LaLiP2Pb in Pmmm, #47, -1.5% equibiaxial strain in (001) by PBE => maximum first-shell bond length around lead 2.962 Å, lattice strain perpendicular to the (001) planes 0.800 %
Pb2TiSnO6 in Pmm2, +0.75% biaxial strain in the (001) plane by PBEsol => maximum first-shell bond length around lead 2.897 Å, lattice strain perpendicular to the (001) planes -0.871 %
ordered PbSnSe0.5S0.5Te in Pm, #6, -1% equibiaxial strain in (001) by PBE => maximum first-shell bond length around lead 3.422 Å, lattice strain perpendicular to the (001) planes 1.124 %
O4PbRu in Cmmm, #65, under 4 GPa by PBE => maximum first-shell bond length around lead 2.230 Å, ΔV/V0 -2.874 %
BaO6PbSn2 in Amm2, #38, -0.8% equibiaxial strain in (001) by PBE => maximum first-shell bond length around lead 2.444 Å, lattice strain perpendicular to the (001) planes 0.517 %
cotunnite (lead chloride), +1.5% equibiaxial strain in (001) by r2SCAN => maximum first-shell bond length around lead 3.158 Å, lattice strain perpendicular to the (001) planes -1.292 %
KO6Pb2Sc in Amm2, #38, under 12 GPa by r2SCAN => maximum first-shell bond length around lead 2.153 Å, ΔV/V0 -9.418 %
CdPbTi2 in Pmmm, #47, -0.75% equibiaxial strain in (001) by PBE => maximum first-shell bond length around lead 3.061 Å, lattice strain perpendicular to the (001) planes 0.557 %
Ge2MgN4Pb in Cm, #8, under 10 GPa by PBE => maximum first-shell bond length around lead 2.362 Å, ΔV/V0 -9.018 %
BaO9Pb2Zr3 in Amm2, #38, uniaxially strained by +1% along [100] by PBEsol => maximum first-shell bond length around lead 2.355 Å, mean lateral strain ε_lat -0.242 %
RbPbI2Br in Pmmm by r2SCAN => maximum first-shell bond length around lead 3.258 Å
As2BaO8Pb2 in P1, #1, +2% equibiaxial strain in (010) by PBEsol => maximum first-shell bond length around lead 3.016 Å, lattice strain perpendicular to the (010) planes -2.213 %